Computed values

| Compound | Symmetry | System | Functional | Result |
|---|---|---|---|---|
| Mg3ZnO4 | R-3m | +0.5% uniaxial strain parallel to [11-20] | PBE | energy relative to the unstrained cell 0.193 meV/atom; uniaxial stress, positive in tension 1.241 GPa |
| ScInY2O6 | R3 | (10-10) in-plane biaxial strain of -2% | PET-OMat-S (machine-learned potential) | energy relative to the unstrained cell 7.032 meV/atom; mean in-plane stress, positive in tension -4.180 GPa |
| zircon-type ScPO4 | - | (001) plane strained biaxially by +1%, remaining dimensions unchanged | PET-OMat-S (machine-learned potential) | energy relative to the unstrained cell 1.883 meV/atom; mean in-plane stress, positive in tension 2.694 GPa |
| Ba2ZrTiO6 | Fm-3m | (001) in-plane biaxial strain of +1.5% | PBE | energy relative to the unstrained cell 5.577 meV/atom; mean in-plane stress, positive in tension 4.397 GPa |